crystal; symmetry; functional; result
keatite silica; -; DFT-r2SCAN; "hole polaron level depth (ε_pol − E_VBM) 2.20 eV; self-trapping energy of the hole polaron 0.775 eV"
Bi4O11Ta2; P-1, No. 2; DFT-r2SCAN; "hole polaron level depth (ε_pol − E_VBM) 1.36 eV; self-trapping energy of the hole polaron 0.60 eV; O-site self-trapped hole (STH) level above the valence band edge 0.00 eV"